Computed values

Pt4Au (space group C2/m) by PBE (remark: doubtful) → electronic density of states near the Fermi level (within about 0.4 eV) 1.259 states/eV per atom
Cd3SeTe2 (space group C2, No. 5), neutral antisite Te on the Cd sublattice (next to 2 Se and 2 Te), 24-atom cell by optB88-vdW → electronic density of states near the Fermi level (within about 0.4 eV) 0.075 states/eV per atom